First-principles data

According to r²SCAN+rVV10, Cs$_{3}$Cd$_{2}$Br$_{7}$ in I4/mmm has a V/N of 35.8 Å³ per atom.
At the r²SCAN level, Cr$_{2}$MnFe in Pmmm shows an interband contribution to ε$_{2}$ at 3 eV of 29 and an interband contribution to ε$_{2}$ at 5 eV of 9.2.
At the r²SCAN level, VFePd$_{4}$ in P4/mmm shows a modulus of rigidity of 65.6 GPa, a Young modulus of 175 GPa, a Poisson's ratio σ of 0.33, a ρ of 10.3 g/cc, a K of 173 GPa and a universal elastic anisotropy (A$_{U}$) of 0.94.
According to r²SCAN, CaSc$_{2}$Zn$_{9}$ in R$\bar{3}$m has an interband contribution to ε$_{2}$ at 3 eV of 13 and an interband contribution to ε$_{2}$ at 5 eV of 7.6.
According to r²SCAN, Ca2Pt4CuGa3 in P-4m2 (remark: metallic, and in good metals electrons carry most of the heat) has a K/G of 3.61, a longitudinal speed of sound of 4.01 km/s, a shear-wave speed c$_{s}$ of 1.80 km/s, an average elastic wave velocity v$_{m}$ of 2.03 km/s, a T$_{D}$ of 230 K and a κ$_{L}$,min of 0.61 W/mK.
At the r²SCAN level, Sr$_{2}$PtCu in P2$_{1}$/m shows a (ρλ)_max (worst transport axis) of 44.1 ×10⁻¹⁶ Ω m².
At the r²SCAN level, CaAuAl in Pnma shows a Ca-3d N(E$_{F}$) per eV per Ca atom of 0.29, an Au-5d N(E$_{F}$) per eV per Au atom of 0.054 and an Al-3p N(E$_{F}$) per eV per Al atom of 0.46.
At the r²SCAN level, Mn5Fe3 in Cmmm shows a first-neighbor distance r(Fe–Fe) of 2.48 angstrom and a first-neighbor distance r(Mn–Mn) of 2.55 angstrom.
At the r²SCAN+rVV10 level, CoTeBr in R3m shows a shortest Co–Te distance of 2.50 angstrom and a shortest Co–Br distance of 2.51 angstrom.
According to r²SCAN, SrZrNbIr2 in I-4m2 has a theoretical electronic band gap E$_{g}$ with SOC included of 0.00 eV.
According to r²SCAN+rVV10, C$_{18}$H$_{15}$NO$_{3}$ in P$\bar{1}$ has a number of electrons in occupied 2p states per C atom of 2.7, a C 2p-band center vs. VBM (occupied states) of -4.59 eV, a number of electrons in occupied 1s states per H atom of 0.7, a H 1s-band center vs. VBM (occupied states) of -5.30 eV, a number of electrons in occupied 2p states per O atom of 4.5 and an O 2p-band center vs. VBM (occupied states) of -3.51 eV.
At the r²SCAN level, MgCdS2 in I41/amd shows a shortest Mg–S distance of 2.60 angstrom and a shortest Cd–S distance of 2.67 angstrom.